When the W(Ti) defect (site 1 of 3) in C3Si2Ti5 MAX phase (substituted fraction x = 1/20) is calculated with DFT-PBEsol, the electronic DOS in a window of about ±0.4 eV centered on the Fermi energy is 0.346 states/eV per atom.
When PoGa2Se4 (I4/m) is calculated with PET-MAD-S 1.6 (machine-learned potential), the elastic tensor component C44 is 17.70 GPa, the Poisson's ratio νH in the Hill approximation is 0.171, the speed of sound (longitudinal, polycrystalline) is 2.887 km/s, the isotropic aggregate VS is 1.819 km/s and the Debye temperature derived from elastic moduli is 197.9 K.
When CsCuO (I4/mmm) is calculated with DFT-PBEsol, the ΔHf is -0.97 eV per atom.
We ran DFT-HSE06 on the (10-10) surface of NaRhS2 (P-3m1) (9.3 Å film) and found that its E_vac − E_CBM is 4.33 eV.